Computed values

Calculations on an ordered monolayer of the thiol C6H6S (R-SH → RS* + ½ H2, R = phenyl) on bare Re(0001) surface (coverage 3.81 molecules nm⁻², 2 per surface cell) with BEEF-vdW on rev-vdW-DF2 geometries (remark: not checked against measurements) yield a substrate work function before coating of 5.23 eV.

With r2SCAN, we obtain for cleavage through a sheet of interstitial H in the (111) plane of Rh (Fm-3m) (31.98 H per nm² or 2 per primitive cell of the plane, neutral cell, cut between atomic planes 2.19 Å apart) (remark: the guests' form in the crystal is probably only metastable) an energy per unit area to pull the two half-crystals rigidly apart by 0.25 Å of 0.280 J/m², an energy per unit area to pull the two half-crystals rigidly apart by 0.45 Å of 0.697 J/m², an energy per unit area to pull the two half-crystals rigidly apart by 0.65 Å of 1.121 J/m², an energy per unit area to pull the two half-crystals rigidly apart by 0.9 Å of 1.569 J/m², an energy per unit area to pull the two half-crystals rigidly apart by 1.4 Å of 2.138 J/m² and an energy per unit area to pull the two half-crystals rigidly apart by 2.2 Å of 2.512 J/m².

With BEEF-vdW on rev-vdW-DF2 geometries, we obtain for an ordered monolayer of the thiol C11H22S (R-SH → RS* + H*, R = undec-10-enyl, H* on a surface anion) on unmodified HfO2(001) in the monoclinic phase (coverage 2.53 molecules nm⁻², 2 per surface cell) (remark: not checked against measurements; the surface may rebuild to a lower form; includes a rearrangement of the surface) an energy change per molecule on reaction of the gas with the uncoated surface (negative if energy is released) of -1.73 eV.

With harmonic transition-state theory on optB88-vdW//rev-vdW-DF2, we obtain for the reaction Ni(PF3)* → Ni* + PF3* on Ni-terminated δ-Ni2Si(100) (axes b < a < c) precovered with 8.6 SiCl per nm² (1.05 nm² cell) (remark: the same calculation in rev-vdW-DF2 missed its lab check on clean surfaces' barriers; the layer rearranges into a lower form than its reference; the layer has a lower arrangement that the search missed; the layer rearranges into a higher form than its reference, and a lower one may exist) a log10 of the reverse rate constant in s⁻¹ at 300 °C, per site at unit coverages of 6.5.